Computed values

| Compound | Case | Functional | Result |
|---|---|---|---|
| transition state in the aqueous cleavage of the Sn-O bond of Sn(OH)3-OSn(OH)3 (a cluster model of SnO2) by OH⁻ | 3 further explicit waters, etchant at 1 mol/L, hydrolysis; at this point: Sn-O breaks | ωB97M-V/SMD//B3LYP-D4 | Sn-O Wiberg bond order (bond to the leaving group) 0.06; intrinsic atomic orbital charge on the central Sn 1.95 e; intrinsic atomic orbital charge on the leaving O -0.90 e |
| second intermediate in the aqueous cleavage of the Sn-O bond of Sn(OH)3-OIn(OH)2(H2O) (a cluster model of an oxide of In, Ga, Zn or Sn, such as IGZO or ITO) by H2O2 (keeping its O-O bond) | 3 further explicit waters, etchant at 1 mol/L, a path on which the metal first binds the new group; at this point: with the bond whole and a new group other than water on the metal | ωB97M-V/SMD//B3LYP-D4 | Sn-O Wiberg bond order (bond to the leaving group) 0.37; intrinsic atomic orbital charge on the central Sn 1.93 e; intrinsic atomic orbital charge on the leaving O -0.87 e |
| the transition state in the aqueous cleavage of the Sn-O bond of Sn(OH)3-OSn(OH)3 (a cluster model of SnO2) by acid hydrolysis with H3O⁺ | no further explicit waters, etchant at 1 mol/L, hydrolysis; at this point: Sn-O breaks and H transfer | ωB97M-V/SMD//B3LYP-D4 | Sn-O Wiberg bond order (bond to the leaving group) 0.06; intrinsic atomic orbital charge on the central Sn 2.04 e; intrinsic atomic orbital charge on the leaving O -0.87 e |
| second transition state of Sn-O bond rupture in the wet etching of SnO2 by aqueous HF2⁻ (cluster model Sn(OH)3-OSn(OH)3) | 3 further explicit waters, etchant at 1 mol/L, a path on which the metal first binds the new group; at this point: Sn-F forms and H transfer | ωB97M-V/SMD//B3LYP-D4 | Sn-O Wiberg bond order (bond to the leaving group) 0.40; intrinsic atomic orbital charge on the central Sn 2.00 e; intrinsic atomic orbital charge on the leaving O -0.84 e; Sn-F Wiberg bond order (forming bond) 0.08 |
| first transition state in the aqueous cleavage of the Sn-O bond of Sn(OH)3-OSn(OH)3 (a cluster model of SnO2) by two HF | 3 further explicit waters, etchant at 1 mol/L, its parts already together, a path on which the metal first binds the new group; at this point: Sn-F forms and H transfer | ωB97M-V/SMD//B3LYP-D4 | Sn-O Wiberg bond order (bond to the leaving group) 0.37; intrinsic atomic orbital charge on the central Sn 1.98 e; intrinsic atomic orbital charge on the leaving O -0.85 e; Sn-F Wiberg bond order (forming bond) 0.04 |
| first transition state in the aqueous cleavage of the Sn-O bond of Sn(OH)3-OSi(OH)3 (a cluster model of a silicate of Sn) by HF | 3 further explicit waters, etchant at 1 mol/L, a path on which the metal first binds the new group; at this point: Sn-F forms and 2 H transfers | ωB97M-V/SMD//B3LYP-D4 | Sn-O Wiberg bond order (bond to the leaving group) 0.52; intrinsic atomic orbital charge on the central Sn 1.98 e; intrinsic atomic orbital charge on the leaving O -1.02 e; Sn-F Wiberg bond order (forming bond) 0.08 |
| second intermediate in the aqueous cleavage of the Sn-O bond of Sn(OH)3-OSi(OH)3 (a cluster model of a silicate of Sn) by HCl | 3 further explicit waters, etchant at 1 mol/L, its parts already together, a path on which the metal first binds the new group; at this point: with the bond whole and a new group other than water on the metal | ωB97M-V/SMD//B3LYP-D4 | Sn-O Wiberg bond order (bond to the leaving group) 0.27; intrinsic atomic orbital charge on the central Sn 1.83 e; intrinsic atomic orbital charge on the leaving O -0.87 e; Sn-Cl Wiberg bond order (new bond) 0.68 |
| second intermediate in the aqueous cleavage of the Sn-O bond of Sn(OH)3-OSn(OH)3 (a cluster model of SnO2) by NH2OH (by its O) | 3 further explicit waters, etchant at 1 mol/L, a path on which the metal first binds the new group; at this point: with the bond whole and a new group other than water on the metal | ωB97M-V/SMD//B3LYP-D4 | Sn-O Wiberg bond order (bond to the leaving group) 0.39; intrinsic atomic orbital charge on the central Sn 1.94 e; intrinsic atomic orbital charge on the leaving O -0.85 e |
| intermediate in the aqueous cleavage of the Sn-O bond of Sn(OH)3-OIn(OH)2(H2O) (a cluster model of an oxide of In, Ga, Zn or Sn, such as IGZO or ITO) by oxalic acid | 3 further explicit waters, etchant at 1 mol/L, a path on which the metal first binds the new group; at this point: with the bond whole and a new group other than water on the metal | ωB97M-V/SMD//B3LYP-D4 | Sn-O Wiberg bond order (bond to the leaving group) 0.41; intrinsic atomic orbital charge on the central Sn 1.95 e; intrinsic atomic orbital charge on the leaving O -0.88 e |
| second intermediate in Sn–O bond cleavage of Sn(OH)3-OSn(OH)3 (SnO2 cluster model) by HF in water | no further explicit waters, etchant at 1 mol/L, a path on which the metal first binds the new group; at this point: with the bond whole and a new group other than water on the metal | ωB97M-V/SMD//B3LYP-D4 | Sn-O Wiberg bond order (bond to the leaving group) 0.33; intrinsic atomic orbital charge on the central Sn 2.04 e; intrinsic atomic orbital charge on the leaving O -0.85 e; Sn-F Wiberg bond order (new bond) 0.48 |
| second transition state of attack by aqueous HF with H3O⁺ on the SnO2 model cluster Sn(OH)2F-OSn(OH)3 (Sn–O cleavage pathway) | 3 further explicit waters, etchant at 1 mol/L, its parts already together, a path on which the metal first binds the new group; at this point: 2 H transfers | ωB97M-V/SMD//B3LYP-D4 | Sn-O Wiberg bond order (bond to the leaving group) 0.25; intrinsic atomic orbital charge on the central Sn 2.05 e; intrinsic atomic orbital charge on the leaving O -0.73 e |
| the first intermediate in the aqueous cleavage of the Sn-O bond of Sn(OH)3-OZn(OH)(H2O)2 (a cluster model of an oxide of In, Ga, Zn or Sn, such as IGZO or ITO) by HF | 3 further explicit waters, etchant at 1 mol/L, a path on which the metal first binds the new group; at this point: with the bond whole and a new group other than water on the metal | ωB97M-V/SMD//B3LYP-D4 | Sn-O Wiberg bond order (bond to the leaving group) 0.43; intrinsic atomic orbital charge on the central Sn 1.96 e; intrinsic atomic orbital charge on the leaving O -0.99 e; Sn-F Wiberg bond order (new bond) 0.42 |
| the second transition state in the aqueous cleavage of the Sn-O bond of Sn(OH)3-OGa(OH)2(H2O) (a cluster model of an oxide of In, Ga, Zn or Sn, such as IGZO or ITO) by F⁻ | 3 further explicit waters, etchant at 1 mol/L, a path on which the metal first binds the new group; at this point: Sn-O breaks | ωB97M-V/SMD//B3LYP-D4 | Sn-O Wiberg bond order (bond to the leaving group) 0.06; intrinsic atomic orbital charge on the central Sn 1.98 e; intrinsic atomic orbital charge on the leaving O -0.93 e |
| intermediate in the aqueous cleavage of the Sn-O bond of Sn(OH)3-OGa(OH)2(H2O) (a cluster model of an oxide of In, Ga, Zn or Sn, such as IGZO or ITO) by F⁻ | 3 further explicit waters, etchant at 1 mol/L, a path on which the metal first binds the new group; at this point: with the bond whole and a new group other than water on the metal | ωB97M-V/SMD//B3LYP-D4 | Sn-O Wiberg bond order (bond to the leaving group) 0.37; intrinsic atomic orbital charge on the central Sn 1.99 e; intrinsic atomic orbital charge on the leaving O -0.85 e; Sn-F Wiberg bond order (new bond) 0.45 |
| intermediate state in Sn-O bond cleavage by NH3(aq) in SnO2 modeled as the cluster Sn(OH)3-OSn(OH)3 | 3 further explicit waters, etchant at 1 mol/L, a path on which the metal first binds the new group; at this point: with the bond whole and a new group other than water on the metal | ωB97M-V/SMD//B3LYP-D4 | Sn-O Wiberg bond order (bond to the leaving group) 0.37; intrinsic atomic orbital charge on the central Sn 1.94 e; intrinsic atomic orbital charge on the leaving O -0.86 e; Sn-N Wiberg bond order (new bond) 0.39 |
| the first transition state in the aqueous cleavage of the Sn-O bond of Sn(OH)3-OSn(OH)3 (a cluster model of SnO2) by F⁻ | 3 further explicit waters, etchant at 1 mol/L, a path on which the metal first binds the new group; at this point: Sn-F forms and 2 H transfers | ωB97M-V/SMD//B3LYP-D4 | Sn-O Wiberg bond order (bond to the leaving group) 0.39; intrinsic atomic orbital charge on the central Sn 1.95 e; intrinsic atomic orbital charge on the leaving O -0.84 e; Sn-F Wiberg bond order (forming bond) 0.06 |